Calculated properties

Crystal & Symmetry & Theory & Remark & Magnetic moment [μB/atom] \\
\hline
CuCd2InSe4 & I-42m & r²SCAN & - & 0.00 \\
Y5Ir2Te2 & Cmce & r2SCAN+rVV10 & the magnetic order is undecided & 0.11 \\
Ca2Ni3O8 & C2/m & r2SCAN+U & - & 0.00 \\
YNiC2 & Amm2 & r²SCAN & - & 0.00 \\
Hf6Zr3O & Cmc21 & r²SCAN & - & 0.00 \\
Tl2CdSiTe4 & I-42m & r2SCAN+rVV10 & - & 0.00 \\
one-dimensional long-period superstructure PdCu3 & P4/mmm & r²SCAN & - & 0.00 \\
LiCa7Si8Te8O48 & P1 & r2SCANh & - & 0.01 \\
Ti7Sn(CO3)16 & P-1 & r2SCANh & - & 0.00 \\
CsMn4S8 & R-3m & r²SCAN & the magnetic order is undecided & 0.40 \\
Cs2MgF4 & I4/mmm & r2SCAN+rVV10 & - & 0.00 \\
BiFeO & P2/c & r2SCAN+rVV10 & - & 0.00 \\
PrY7Ta24N48 & Cm & r2SCANh & 4f moments left out & 0.00 \\
Zr6Ir7Ga16 & Fm-3m & r²SCAN & - & 0.00 \\
ScPd2Au & Pmmn & r2SCAN+rVV10 & - & 0.00 \\
Be15SnSe8S8 & Fmm2 & r2SCANh & - & 0.00 \\
Ba3LaO4 & C2/m & r2SCAN+rVV10 & - & 0.00 \\
ZrNbN2 & P63/mmc & r²SCAN & - & 0.00 \\
stannite CuZn2InS4 & I-42m & HSE06 & - & 0.00 \\
TaRu3 & P-6m2 & r²SCAN & - & 0.00 \\
AlTi3N4 & Pm-3m & r2SCAN+rVV10 & - & 0.00 \\
Hg3In & Pm-3m & r²SCAN & - & 0.00 \\
WSeS & P-3m1 & HSE06+D3 & - & 0.00 \\
Sm2Pd4Ga3 & Cmce & r²SCAN & 4f moments left out & 0.00 \\
Ni2Ir & Cmcm & r²SCAN & - & 0.67 \\
Ge2Te3 & C2/m & r²SCAN & - & 0.00 \\
Ag3ScCl6 & R-3 & r2SCAN+rVV10 & - & 0.00 \\
Mn2Pd5Cu & I4/mmm & r²SCAN & - & 1.16 \\
ordered Mg0.125Zn1.875NbN3 & P1 & r2SCANh & - & 0.00 \\
Cs2BeTe2 & Ibam & r2SCAN+rVV10 & - & 0.00 \\
ordered Ba0.875Sr0.125WN3 & P1 & HSE06 & - & 0.00 \\
Mg3Al2 & P4132 & r²SCAN & - & 0.00 \\